With Boltzmann equation in r2SCAN, we obtain for RbBS2 (R-3c) a mean relative phonon linewidth at 300 K (BTE, r2SCAN) of 20.00 %. With Boltzmann equation in r2SCAN, we obtain for La3Ge2Cl (C2/m) (temperature: 300) a mean relative phonon linewidth at 300 K (BTE, r2SCAN) of 1.11 %. With Boltzmann equation in r2SCAN+rVV10, we obtain for BiIn3Te2 (P-3m1) (temperature: 300, grain: 20) a mean relative phonon linewidth at 300 K (BTE, r2SCAN) of 3.60 %. With Boltzmann equation in r2SCAN+rVV10, we obtain for LiI (P6_3/mmc) a mean relative phonon linewidth at 300 K (BTE, r2SCAN) of 24.17 %. Calculations on Sc3AlN2 (Cmcm) (temperature: 300) with Boltzmann equation in r2SCAN yield a mean relative phonon linewidth at 300 K (BTE, r2SCAN) of 0.90 % and a ratio of coherence conductivity κc to total lattice thermal conductivity κL at 300 K (BTE with the r2SCAN functional) of 1.61 %. Calculations on Cs3SCl (Pnma) with Boltzmann equation in r2SCAN yield a mean relative phonon linewidth at 300 K (BTE, r2SCAN) of 9.06 %. Calculations on Hf4PdC3 (P6_3/mmc) (temperature: 300, grain: 20) with Boltzmann equation in r2SCAN+rVV10 yield a mean relative phonon linewidth at 300 K (BTE, r2SCAN) of 1.25 % and a ratio of coherence conductivity κc to total lattice thermal conductivity κL at 300 K (BTE with the r2SCAN functional) of 1.86 %. With Boltzmann equation in r2SCAN+rVV10, we obtain for FeHfI6 (P-31c) a mean relative phonon linewidth at 300 K (BTE, r2SCAN) of 14.12 %. Calculations on Li2ZnMnF6 (R-3) with Boltzmann equation in r2SCAN yield a mean relative phonon linewidth at 300 K (BTE, r2SCAN) of 8.11 %. With Boltzmann equation in r2SCAN+rVV10, we obtain for CsNO3 (Pmmn) a mean relative phonon linewidth at 300 K (BTE, r2SCAN) of 34.41 %. Calculations on Sr3Sc2Ge3O12 (Ia-3d) with Boltzmann equation in r2SCAN yield a mean relative phonon linewidth at 300 K (BTE, r2SCAN) of 1.27 %. With Boltzmann equation in r2SCAN+rVV10, we obtain for LiCrBr4 (P2/c) (temperature: 300) a mean relative phonon linewidth at 300 K (BTE, r2SCAN) of 5.07 % and a ratio of coherence conductivity κc to total lattice thermal conductivity κL at 300 K (BTE with the r2SCAN functional) of 6.53 %. Calculations on Ca3UN4 (I4/mmm) with Boltzmann equation in r2SCAN yield a mean relative phonon linewidth at 300 K (BTE, r2SCAN) of 19.20 %. With Boltzmann equation in r2SCAN, we obtain for AgSbTe (C2/m) a mean relative phonon linewidth at 300 K (BTE, r2SCAN) of 17.28 %. Calculations on TlBS3 (P2_1/c) with Boltzmann equation in r2SCAN yield a mean relative phonon linewidth at 300 K (BTE, r2SCAN) of 8.00 %. With Boltzmann equation in r2SCAN, we obtain for Ag2CdSiSe3S (Cm) a mean relative phonon linewidth at 300 K (BTE, r2SCAN) of 8.39 %.